CaMgF₄(010) (space group #65), 7.1-Å-thick slab by DFT-PBEsol (remark: doubtful: it includes the strain energy of another functional's geometry) → specific surface energy 0.49 J m⁻²
TiO₂-II(010) (space group #60), 11.0-Å-thick slab by SCAN (remark: doubtful: it includes the strain energy of another functional's geometry) → specific surface energy 1.18 J m⁻²; vs experiment: TiO2 (rutile, P42/mnm): mean surface energy 2.2 J/m² (anhydrous surface)
InGaNAs(11-20) (space group #156), 7.6-Å-thick slab by DFT-PBE → specific surface energy 0.42 J m⁻²
Li₄SSe(11-20) (space group #166), 4.2-Å-thick slab by DFT-PBE → specific surface energy 0.41 J m⁻²
InAlBi₂(11-20) (space group #166), 6.4-Å-thick slab by PET-MAD-S 1.6 (machine-learned potential) → specific surface energy 0.38 J m⁻²
Ga₂AlP₃(11-20) (space group #156), 7.7-Å-thick slab by PW91 (remark: doubtful: it includes the strain energy of another functional's geometry) → specific surface energy 0.79 J m⁻²
HfO₂(100) (space group #137), 8.8-Å-thick slab by DFT-PBE (remark: doubtful: it includes the strain energy of another functional's geometry) → specific surface energy 1.37 J m⁻²
HfZrO₄(110) (space group #88), 5.4-Å-thick slab by SevenNet-0 (machine-learned potential) → specific surface energy 1.46 J m⁻²
MgZnO₂(10-10) (space group #166), 5.3-Å-thick slab by DFT-PBE → specific surface energy 1.48 J m⁻²
Ti₃CN₂(100) (space group #12), 4.5-Å-thick slab by DFT-r2SCAN → specific surface energy 3.67 J m⁻²
fcc Al(110), 5.7-Å-thick slab by PBE+D3(BJ) → specific surface energy 1.31 J m⁻²; vs experiment: Al (Fm-3m): mean surface energy 1.14 J/m² (in ultra high vacuum or helium)
B2 GaCo(110) (space group #221), 12.2-Å-thick slab by LDA (VWN) (remark: doubtful: it includes the strain energy of another functional's geometry) → specific surface energy 1.92 J m⁻²
alpha-Sr₂CrO₄(001), 6.3-Å-thick slab by SevenNet-l3i5 (machine-learned potential) → specific surface energy 0.52 J m⁻²
GaAl₂P₃(010) (space group #44), 17.4-Å-thick slab by WC (remark: doubtful: it includes the strain energy of another functional's geometry) → specific surface energy 1.02 J m⁻²
HfTiO4 (space group P2/c), (001) surface, 7.7 Å film by SevenNet-l3i5 (machine-learned potential) → specific surface energy 1.03 J m⁻²
NbMo (space group Cmmm), (010) surface, 18.2 Å film by DFT-PBE (remark: doubtful: it includes the strain energy of another functional's geometry) → specific surface energy 2.42 J m⁻²
ZrHfN₂(110) (space group #123), 9.0-Å-thick slab by PW91 (remark: doubtful: it includes the strain energy of another functional's geometry) → specific surface energy 1.40 J m⁻²
Mn₂AlSb(001) (space group #4), 4.9-Å-thick slab by DFT-PBE → specific surface energy 0.92 J m⁻²
ZnCdO2 (space group P4/mmm), (110) surface, 4.6 Å film by PBEsol+D4 → specific surface energy 0.81 J m⁻²
In₃Al₂P₄As(11-20) (space group #160), 6.1-Å-thick slab by DFT (LDA) → specific surface energy 0.85 J m⁻²
ZrTiSi4 (space group Amm2), (010) surface, 5.4 Å film by DFT-r2SCAN → specific surface energy 2.12 J m⁻²
HgCdSeTe(11-20) (space group #160), 6.8-Å-thick slab by PET-MAD-S 1.6 (machine-learned potential) → specific surface energy 0.27 J m⁻²
InI(001) (space group #63), 4.7-Å-thick slab by PET-OMat-S (machine-learned potential) → specific surface energy 0.08 J m⁻²
δ-Pd₂Al₃(0001) (space group #164), 15.7-Å-thick slab by DFT-r2SCAN (remark: doubtful: it includes the strain energy of another functional's geometry) → specific surface energy 1.62 J m⁻²
NbSi₃C₄(11-20) (space group #160), 7.8-Å-thick slab by r2SCAN+rVV10 (remark: doubtful: it includes the strain energy of another functional's geometry) → specific surface energy 2.54 J m⁻²
CdHgSSe(11-20) (space group #160), 8.6-Å-thick slab by PBEsol+D3 (remark: doubtful: it includes the strain energy of another functional's geometry) → specific surface energy 0.42 J m⁻²
Pb₂TeS(11-20) (space group #166), 8.7-Å-thick slab by DFT-PBE (remark: doubtful: it includes the strain energy of another functional's geometry) → specific surface energy 0.21 J m⁻²
Si₃C(110) (space group #44), 9.7-Å-thick slab by PET-OMat-S (machine-learned potential) → specific surface energy 1.44 J m⁻²
Ga3P2As (space group P3m1), (11-20) surface, 5.8 Å film by PBEsol+D3 (remark: doubtful: it includes the strain energy of another functional's geometry) → specific surface energy 1.01 J m⁻²
ZrNiGe₂(100) (space group #31), 3.9-Å-thick slab by DFT-PBEsol → specific surface energy 1.41 J m⁻²
PtTe(10-11) (space group #166), 6.8-Å-thick slab by DFT-PBE (remark: doubtful: it includes the strain energy of another functional's geometry) → specific surface energy 0.54 J m⁻²
CuS2 (space group Pa-3), (001) surface, 8.7 Å film by r2SCAN+D4 (remark: doubtful: it includes the strain energy of another functional's geometry) → specific surface energy 0.49 J m⁻²